Calculations on an ordered monolayer of the carboxylic acid C12H24O3 (R-COOH → RCOO* + H*, R = 11-hydroxyundecyl, H* on a surface anion) on bare AlN(10-10) with r²SCAN+rVV10 on rev-vdW-DF2 geometries (remark: this kind of calculation missed its lab check) yield a packing density with the lowest energy per molecule (out of 2.59, 3.24 and 4.32) of 3.24 molecules/nm².

With rev-vdW-DF2, we obtain for an ordered monolayer of the alkene C10H20 (Ge-H* + R-CH=CH2 → Ge-CH2CH2R*, R = octyl) on H-passivated Ge(111) surface with one H per top-layer Ge (remark: this kind of calculation missed its lab check) a packing density with the lowest energy per molecule (out of 3.61 and 4.81) of 4.81 molecules/nm².

With rev-vdW-DF2, we obtain for an ordered monolayer of the alcohol C10H5F17O (R-OH → RO* + ½ H2, R = 1H,1H,2H,2H-perfluorodecyl) on Cu(111) (clean surface) (remark: this kind of calculation missed its lab check) a packing density with the lowest energy per molecule (out of 2.6, 3.04 and 3.64) of 3.04 molecules/nm².

With BEEF-vdW on rev-vdW-DF2 geometries, we obtain for an ordered monolayer of the alcohol C18H38O (R-OH → RO* + H*, R = octadecyl, H* on a surface anion) on bare rutile TiO2(110) (remark: this kind of calculation missed its lab check; sensitive to the slab's thickness; at one density or more, not every molecule is bonded to the surface; at one density or more, protons moved, so the layer isn't quite the equation's product) a packing density with the lowest energy per molecule (out of 2.61, 3.49 and 5.23) of 2.61 molecules/nm².

Calculations on an ordered monolayer of the thiol C11H22S (R-SH → RS* + H*, R = undec-10-enyl, H* on a surface anion) on HfO2(001) (monoclinic, clean surface) with rev-vdW-DF2 (remark: this kind of calculation missed its lab check; at one density or more, includes a rearrangement of the surface) yield a packing density with the lowest energy per molecule (out of 2.53 and 3.79) of 2.53 molecules/nm².

Calculations on an ordered monolayer of the amine C18H39N (R-NH2 → RNH2*, R = octadecyl) on bare CoSi2(111), ending in a Si-Co-Si trilayer with rev-vdW-DF2 (remark: this kind of calculation missed its lab check; at one density or more, not every molecule is bonded to the surface) yield a packing density with the lowest energy per molecule (out of 3.28, 4.1 and 5.47) of 3.28 molecules/nm².

Calculations on an ordered monolayer of the phosphonic acid C12H11O3P (R-PO(OH)2 → RPO3H* + ½ H2, R = biphenyl-4-yl) on Ir(111) (clean surface) with rev-vdW-DF2 (remark: this kind of calculation missed its lab check) yield a packing density with the lowest energy per molecule (out of 3.93, 4.49 and 5.24) of 3.93 molecules/nm².

With rev-vdW-DF2, we obtain for an ordered monolayer of the thiol C6HF5S (R-SH → RS* + ½ H2, R = pentafluorophenyl) on bare NiAl(110) (remark: this kind of calculation missed its lab check) a packing density with the lowest energy per molecule (out of 2.89, 3.46 and 4.33) of 2.89 molecules/nm².

With rev-vdW-DF2, we obtain for an ordered monolayer of the amine C8H19N (R-NH2 → RNH2*, R = octyl) on uncoated rutile-phase SnO2(110) (remark: this kind of calculation missed its lab check; sensitive to the slab's thickness; at one density or more, not every molecule is bonded to the surface) a packing density with the lowest energy per molecule (out of 2.33, 3.11 and 4.66) of 2.33 molecules/nm².

With optB88-vdW on rev-vdW-DF2 geometries, we obtain for an ordered monolayer of the amine C18H39N (R-NH2 → RNH2*, R = octadecyl) on unmodified MgO (100) surface (remark: this kind of calculation missed its lab check) a packing density with the lowest energy per molecule (out of 3.25, 3.79 and 4.55) of 4.55 molecules/nm².

Calculations on an ordered monolayer of the thiol C12H10S (R-SH → RS* + H*, R = biphenyl-4-yl, H* on a surface anion) on clean wurtzite ZnO(10-10) with BEEF-vdW on rev-vdW-DF2 geometries (remark: this kind of calculation missed its lab check) yield a packing density with the lowest energy per molecule (out of 2.39, 2.98 and 3.98) of 2.98 molecules/nm².

With BEEF-vdW on rev-vdW-DF2 geometries, we obtain for an ordered monolayer of the amine C6H7N (R-NH2 → RNH2*, R = phenyl) on bare ZrN(100) (remark: this kind of calculation missed its lab check) a packing density with the lowest energy per molecule (out of 3.18, 3.82 and 4.77) of 3.18 molecules/nm².

Calculations on an ordered monolayer of the phosphonic acid C6H2F5O3P (R-PO(OH)2 → RPO3H* + ½ H2, R = pentafluorophenyl) on Rh(111) (clean surface) with BEEF-vdW on rev-vdW-DF2 geometries (remark: this kind of calculation missed its lab check) yield a packing density with the lowest energy per molecule (out of 2.68, 3.22 and 4.02) of 4.02 molecules/nm².

Calculations on an ordered monolayer of the alcohol C8H18O (R-OH → RO* + ½ H2, R = octyl) on bare Al(111) with BEEF-vdW on rev-vdW-DF2 geometries (remark: this kind of calculation missed its lab check) yield a packing density with the lowest energy per molecule (out of 3.63, 4.15 and 4.84) of 3.63 molecules/nm².

Calculations on an ordered monolayer of the amine C10H6F17N (R-NH2 → RNH2*, R = 1H,1H,2H,2H-perfluorodecyl) on Ru(0001) (clean surface) with optB88-vdW on rev-vdW-DF2 geometries (remark: this kind of calculation missed its lab check) yield a packing density with the lowest energy per molecule (out of 2.27, 2.65 and 3.17) of 2.65 molecules/nm².

Calculations on an ordered monolayer of the phosphonic acid C2H7O3P (R-PO(OH)2 → RPO3H* + ½ H2, R = ethyl) on bare Ni(111) with r²SCAN+rVV10 on rev-vdW-DF2 geometries (remark: this kind of calculation missed its lab check) yield a packing density with the lowest energy per molecule (out of 3.21, 3.85 and 4.81) of 4.81 molecules/nm².

Calculations on an ordered monolayer of the thiol C4H10S (R-SH → RS* + ½ H2, R = butyl) on bare RuAl(110) with BEEF-vdW on rev-vdW-DF2 geometries (remark: this kind of calculation missed its lab check; r2SCAN+rVV10's magnetism here may be an artefact) yield a packing density with the lowest energy per molecule (out of 3.19, 3.99 and 5.32) of 3.99 molecules/nm².